Computed values

At the transition-state theory on PBEsol with r²SCAN+rVV10's prefactor level, a single Mn adatom at a densely packed step edge of Cu(100) (remark: the same calculation in r2SCAN+rVV10 missed its lab check on barriers; the prefactor is assumed, and may be tenfold off) shows a rate per path of descending the step by exchange (25 °C) of 3800 s⁻¹, a rate per path of descending the step by exchange (100 °C) of 240000 s⁻¹, a rate per path of descending the step by exchange (250 °C) of 2.7e+07 s⁻¹ and a rate per path of descending the step by exchange (400 °C) of 3.7e+08 s⁻¹.